We ran r²SCAN + T-matrix and Boltzmann transport on N on O's site in ZnInGaO4 (R3m) (ordered model, (3 Ga + 1 Zn)-coordinated O site, neutral, 1 unpaired electron, 1e20 defects/cm³) (remark: this method missed its lab check; leaves out scattering by the defect's spin or reorientation; the real, disordered material conducts heat much less well) and found that its mean inverse phonon lifetime at 2 THz from defect-induced force-constant changes alone is 0.81 ns⁻¹.